tetragonal CsIBrF [I4/mmm, No. 139] by HSE06 hybrid DFT => directionally averaged hole effective mass (harmonic mean) 1.828 m0, excess enthalpy over a mechanical mixture of P4/mmm CsI2F and P4/mmm CsBr2F -13.16 meV/atom
HfSe2 [Pca21] by GGA-PBEsol => directionally averaged hole effective mass (harmonic mean) 0.247 m0
CsZnCd3PAs2 [Fmmm] by N12 (remark: doubtful: the gap is so narrow that the bands may be inverted) => directionally averaged hole effective mass (harmonic mean) 0.247 m0
triclinic In2Te3 [P1, No. 1], two-dimensional (2D) nanosheet, 1L nanosheet by rVV10 => directionally averaged hole effective mass (harmonic mean) 0.334 m0
monoclinic Al5PSb2As2 [Cm, No. 8] by WC => directionally averaged hole effective mass (harmonic mean) 0.320 m0, excess enthalpy over a mechanical mixture of Imm2 Al5PAs4 and Imm2 Al5PSb4 17.13 meV/atom
monoclinic CsTlO2 [C2/m, No. 12] by r2SCAN meta-GGA (remark: doubtful) => directionally averaged hole effective mass (harmonic mean) 1.554 m0
tetragonal NaLiBeGeSe4 [I-4, No. 82] by HSE06 hybrid DFT => directionally averaged hole effective mass (harmonic mean) 0.613 m0
SrTeO4 [P2/c] by PBEsol+D3(BJ) => directionally averaged hole effective mass (harmonic mean) 2.351 m0
rhombohedral Cs2K2CdAsP [R3m, No. 160] by WC => directionally averaged hole effective mass (harmonic mean) 1.224 m0, excess enthalpy over a mechanical mixture of R-3m Cs2K2CdP2 and R-3m Cs2K2CdAs2 0.645 meV/atom
orthorhombic ordered GaSe0.5S0.5 [Imm2, No. 44], two-dimensional (2D) nanosheet, 1L nanosheet by r2SCAN+D3(BJ) (remark: doubtful) => directionally averaged hole effective mass (harmonic mean) 3.216 m0
rhombohedral CaMgSbI [R-3m, No. 166], two-dimensional (2D) nanosheet, number of layers: 2 by rMS-RPBEl => directionally averaged hole effective mass (harmonic mean) 0.316 m0
trigonal RhPCl2 [P3m1, No. 156] by HLE17 (remark: doubtful) => directionally averaged hole effective mass (harmonic mean) 1.679 m0
rhombohedral Ta2Cr2O11 [R-3m, No. 166], two-dimensional (2D) nanosheet, 1L nanosheet by LDA+U (remark: doubtful) => directionally averaged hole effective mass (harmonic mean) 1.391 m0
monoclinic InGa2Al2P5 [Cm, No. 8] by GGA-PBEsol => directionally averaged hole effective mass (harmonic mean) 0.285 m0, isotropic shear modulus μ (Hill approximation) 44.92 GPa, aggregate Young's modulus Y (VRH) 113.9 GPa, ν_H 0.267, empirical Vickers hardness estimate 6.783 GPa
rhombohedral MgCd4Se2Te3 [R3m, No. 160] by BEEF-vdW => directionally averaged hole effective mass (harmonic mean) 0.236 m0
monoclinic Na2LaSbTe2S2 [P2/m, No. 10] by r2SCAN meta-GGA (remark: doubtful) => directionally averaged hole effective mass (harmonic mean) 0.481 m0
monoclinic In7GaSe5S3 [Pm, No. 6] by r2SCAN+D3(BJ) => directionally averaged hole effective mass (harmonic mean) 0.284 m0
RbNaTeBr6 [P312] by GGA-PBEsol (remark: doubtful) => directionally averaged hole effective mass (harmonic mean) 5.534 m0
rhombohedral Ba2PbSc4O9 [R-3m, No. 166] by r2SCAN meta-GGA => directionally averaged hole effective mass (harmonic mean) 1.404 m0
KGeTe3 [P-1] by HSEsol+SOC (remark: doubtful) => directionally averaged hole effective mass (harmonic mean) 0.738 m0
tetragonal K2MnI2Cl4 [I4/mmm, No. 139] by N12 => directionally averaged hole effective mass (harmonic mean) 1.544 m0, max. atomic spin moment m_s 2.800 μ_B
Sn2O3 [C2/m], sheet, 1 layer by DFT-LDA => directionally averaged hole effective mass (harmonic mean) 0.955 m0
Na2LaSbTeS3 [Pm] by r2SCAN+D3(BJ)-ATM (remark: doubtful) => directionally averaged hole effective mass (harmonic mean) 0.678 m0
InGeBr3 [R-3] by GGA-PBEsol => directionally averaged hole effective mass (harmonic mean) 0.429 m0, C11 18.06 GPa, C12 16.62 GPa, C13 17.06 GPa, C33 30.25 GPa
monoclinic BaHfAs2O8 [C2/m, No. 12] by GGA-PBEsol (remark: doubtful) => directionally averaged hole effective mass (harmonic mean) 3.399 m0
Tl2PbI4 [C2/m] by GGA-PBEsol (remark: doubtful) => directionally averaged hole effective mass (harmonic mean) 0.937 m0
cubic Rb6BiAsS8 [P-43m, No. 215] by GGA-PBEsol => directionally averaged hole effective mass (harmonic mean) 2.544 m0, maximum zone-centre vibrational frequency of the computational cell 377.4 cm^-1
orthorhombic HfTi2SiO8 [Imm2, No. 44] by LAK => directionally averaged hole effective mass (harmonic mean) 1.892 m0
orthorhombic Rb2Tl3AgO2S [Pmm2, No. 25] by MS0 (remark: doubtful: the gap is so narrow that the bands may be inverted) => directionally averaged hole effective mass (harmonic mean) 0.393 m0
monoclinic BaSeAsPO8 [Cm, No. 8] by r2SCAN+D3(BJ) (remark: doubtful) => directionally averaged hole effective mass (harmonic mean) 1.999 m0
monoclinic ordered FrBr0.4I0.6 [C2/m, No. 12] by GGA-PBEsol (remark: doubtful) => directionally averaged hole effective mass (harmonic mean) 1.633 m0
orthorhombic SrPb4Se2S3 [Immm, No. 71] by r2SCAN meta-GGA => directionally averaged hole effective mass (harmonic mean) 0.203 m0, excess enthalpy over a mechanical mixture of Immm SrPb4Se5 and Immm SrPb4S5 15.28 meV/atom